{"compound": "free-standing (001) slab of nonpolar orthorhombic (Pbcn) HfO2 with 2 cation layers", "system": "indexing cell: 4.9 × 5.7 × 5.2 Å, adsorbates: none", "method": "r2SCAN+rVV10", "remark": "not checked against measurements; the film left that phase as it relaxed, and what it became depends on the search", "mean metal–ligand bond distance ⟨d⟩ in metal layer 1 numbered from the surface and averaged over the two faces [Å]": 2.035}